Calculated properties

Al3PdCa2 (#166), Ge(Al), 1 in 12 by r2SCAN -> substitution energy E_sub -0.25 eV